{"formula": "Y3CBi", "sg": "Cmmm", "xc": "r2SCAN", "K_0 [GPa]": 71}